Crystal; Symmetry; System; Theory; Remark; Result
4H-SiC; No. 186; substitutional magnesium on the silicon site complexed with a carbon self-interstitial (Mg_Si–C_i), Si(k) site, total magnetization 1 μ_B (q = -1) and 0 μ_B (q = -2); HSE06; such values missed their lab check; "relaxation energy (charge -1, from the geometry of charge -2) 0.51 eV; Huang Rhys factor (charge -1, from the geometry of charge -2) 6.9; effective phonon energy (charge -1, along the -1/-2 configuration coordinate) 68 meV; relaxation energy (charge -2, from the geometry of charge -1) 0.50 eV; Huang Rhys factor (charge -2, from the geometry of charge -1) 6.8; effective phonon energy (charge -2, along the -1/-2 configuration coordinate) 69 meV"
alpha-Al2O3; -; substitutional technetium on the aluminum site (Tc_Al), overall spin moment 2 μB when the defect charge is +2, 3 μB when it is +1; HSE06; such values missed their lab check; "relaxation energy (charge +2, from the geometry of charge +1) 1.05 eV; Huang Rhys factor (charge +2, from the geometry of charge +1) 13; effective phonon energy (charge +2, along the +2/+1 configuration coordinate) 72 meV; relaxation energy (charge +1, from the geometry of charge +2) 1.18 eV; Huang Rhys factor (charge +1, from the geometry of charge +2) 14; effective phonon energy (charge +1, along the +2/+1 configuration coordinate) 76 meV"
hexagonal GaN; -; substitutional calcium on the gallium site complexed with a gallium monovacancy (Ca_Ga–V_Ga), overall spin moment 1 μB when the defect charge is +1, 0 μB when it is 0; HSE06; "the same atoms are lower as another defect; such values missed their lab check"; "relaxation energy (charge +1, from the geometry of charge 0) 0.55 eV; Huang Rhys factor (charge +1, from the geometry of charge 0) 15; effective phonon energy (charge +1, along the +1/0 configuration coordinate) 31 meV; relaxation energy (charge 0, from the geometry of charge +1) 0.70 eV; Huang Rhys factor (charge 0, from the geometry of charge +1) 18; effective phonon energy (charge 0, along the +1/0 configuration coordinate) 33 meV"